Within HSE, Zn5S2SeTe2 [R3m] (uniaxial [1-100] strain of +1.5%) is found to have a calculated smallest direct gap of 1.238 eV, an energy relative to the unstrained cell of 1.262 meV/atom and a uniaxial stress, positive in tension of 1.119 GPa. Cs2AgIrCl6 [Fm-3m] was studied in HSE, where its calculated band gap equals 2.2 eV. CsRbCaBrI3 [Imm2] was studied in MACE-MPA-0 (machine-learned potential), where its energy of formation equals -1.8 eV/atom. Within HSE, BeCu2SnTe4 [I-4] (-2.4% uniaxial strain along [100]) is found to have a calculated smallest direct gap of 1.024 eV, an energy relative to the unstrained cell of 2.349 meV/atom and a uniaxial stress, positive in tension of -1.131 GPa. MgNb2Ti [P4/mmm] was studied in HSE, where its energy of formation equals 0.1 eV/atom. BaInAlGe2 [P3m1] was studied in HISS, where its calculated band gap equals 0.0 eV. GaAlN2 [P4/nmm] (-0.8% biaxial strain parallel to (001)) was studied in sX-LDA, where its calculated band gap equals 3.1 eV. CsInSe2 [C2/c] was studied in HSEsol, where its calculated smallest direct gap equals 2.862 eV.